First-principles data

[LAK ΔSCF on r²SCAN geometries] amorphous In-Ga-Zn oxide (In:Ga:Zn = 3:1:2), Zn atom (neighbours O at 1.87, 1.92, 2.02 and 2.05 Å; nearest metal In at 2.92 Å), defect-free, quenched sample 6 (remark: not checked against measurements; a learned potential made the glass): ΔBE(Zn 2p) relative to the Zn mean in the defect-free film = 0.29 eV
[DFT-LDA] Ca/Ta co-doped zinc-blende GaN (16.7% Ca and 8.33% Ta, as fractions of cation sites), stress-free, one quasi-random Ga36Ca8Ta4N48 cell (remark: not checked against measurements): cell parameter a = 4.599 Å
[HSE06 hybrid DFT] quartz (SiO2) (space group P3_221, No. 154), Sc substituting for Si, charge 0, spin 1/2, about C1 symmetry, nucleus: Si with 4 O at 1.59 to 1.67 Å, 1.67 Å from the atom with the most spin (remark: HSE06, which gave the structure, may spread the hole too far; the isotropic part lacks core polarization): isotropic hyperfine constant a(²⁹Si) = 33.7 MHz, anisotropic HF interaction constant b for ²⁹Si (defined by A∥ = a + 2b) = -0.93 MHz
[r²SCAN with HSE06 band edges] ZnInGaO4 (space group R3m, No. 160), N interstitial defect (remark: a lower state may be missing; a further charge may be stable): maximum stable charge state = 3 e, lowest stable charge state q = 0.00 e
[r²SCAN-D4//ωB97X-D3(BJ)] gas-phase dissociative ionization e⁻ + MeOCH2CH2OMe → CH3OCH2CH2⁺ (rearranged) + OCH3 + 2 e⁻, parent molecule: 1,2-dimethoxyethane: thermochemical threshold E_th(0 K) = 9.25 eV
[r2SCAN meta-GGA] In-Ga-Zn oxide (amorphous, 5:1:6 metal atomic ratio), In atom (bonded to 5 O and 1 H; to 5 O without the defect; 2.02 Å from the defect) at an O vacancy holding two H (charge 0; as two H on metals; the missing O was bonded to 3 In; nearest metals In at 2.0 Å, In at 2.4 Å, In at 2.5 Å, In at 2.6 Å and In at 3.1 Å) (remark: such values missed their lab check, which had only other elements; a learned potential made the glass; includes a lasting rearrangement of the glass): ¹¹⁵In C_Q = -110 MHz, asymmetry η_Q of the quadrupole coupling tensor = 0.40
[rev-vdW-DF2] dissociation of adsorbed CH3 into CH2* and H* on Si-terminated t-MoSi2(112) (tetragonal) (remark: this method missed its lab check; the surface itself rearranges): activation energy (E_a) relative to the adsorbed reactant state = 1.49 eV
[r²SCAN-D4//rev-vdW-DF2] solid Al2(C5H12N2)(Me)4, molecular crystal, space group P2/c, 2 formula units per primitive cell (remark: the same calculation in rev-vdW-DF2 missed its lab check on differences between like compounds; melting and decomposition are ignored; this method overstates metal-organics' vapor pressures, on average over tenfold): log₁₀[p_vap(25 °C)/Pa] = -0.5, log₁₀[p_vap(50 °C)/Pa] = 0.8, log₁₀[p_vap(100 °C)/Pa] = 2.9, log₁₀[p_vap(150 °C)/Pa] = 4.4, temperature giving 1 Torr saturation vapor pressure over the solid = 353 K